Computed values

Q: What does HSE06 give for In on Hf's site next to Mg on Hf's site in monoclinic HfO2 (space group P21/c) (remark: the host may rearrange around In_Hf–Mg_Hf(+1))?
A: The net spin moment (charge +1) is 2 μB.

Q: What does r²SCAN give for a (101̄0)-oriented LuCuIn surface (space group #189) (LuCuIn termination above In)?
A: The work function is 4.1 eV.

Q: What does HSE06 give for Bi on Ba's site in Ba2BiInSe5 (space group Cmc21) (site 4a at 0 0.11 0) (remark: further charges may be stable)?
A: The transition level above valence band (+1/0) is 1.78 eV and the transition level below conduction band (+1/0) is 0.00 eV.

Q: What does r2SCAN with HSE06 band edges give for La vacancy in La2TiO5 (space group Pnma) (site 4c at 0.14 0.25 0.56) (remark: further charges may be stable)?
A: The transition level above valence band (-1/-3) is 1.55 eV and the transition level below conduction band (-1/-3) is 3.57 eV.

Task: estimate the HSE06 result for N vacancy in Mg4P6N12S (space group I-43m).
Answer: transition level above valence band (+3/+1) 0.54 eV, transition level below conduction band (+3/+1) 5.81 eV, transition level above valence band (+1/0) 3.17 eV, transition level below conduction band (+1/0) 3.18 eV, transition level above valence band (0/-1) 3.18 eV and transition level below conduction band (0/-1) 3.17 eV

Task: estimate the r²SCAN result for the complex formed by an Al substitutional on Zr and a Ca substitutional on Zr (Al_Zr–Ca_Zr) in monoclinic ZrO₂ (space group #14).
Answer: metastable transition level above valence band (-2/-3) 1.07 eV

Task: estimate the r2SCAN with HSE06 band edges result for an As substitutional on S (As_S) in NaS₂ (space group #122) (site 16e at 0.12 0.65 0.65, in the growth that favours it most).
Answer: formation energy with Fermi level in mid gap 1.54 eV

Q: What does r²SCAN give for CuP₂ (space group #14)?
A: The formation energy is -0.2 eV/atom.
In the lab, CuP2 (P21/c) shows a formation enthalpy of -29 kcal/mol (298 K).